Calculated properties

Within r2SCAN, NiSbSe (Pmn21) is found to have a volume magnetization μ0M of 0.054 T and a spin polarization P at the Fermi energy of -5 %.